First-principles data

InBSb<sub>2</sub> in P3m1, #156
functional: SOGGA11
ΔH<sub>f</sub>: 0.3 eV/atom

Cu3Bi in P63/mmc
functional: SG4
ΔH<sub>f</sub>: 0.1 eV/atom